Q: What does DFT (PBEsol) give for diffusion of the Ti vacancy along the Σ5 (310)[001] symmetric tilt grain boundary in rock-salt TiN (remark: not checked against measurements)?
A: The migration barrier (along [001]) is 3.22 eV, the migration barrier (along [1-30]) is 2.34 eV, the migration barrier in the easiest direction minus the bulk's is -1.67 eV and the migration barrier in the easiest direction minus the bulk's, plus the segregation energy is -2.01 eV.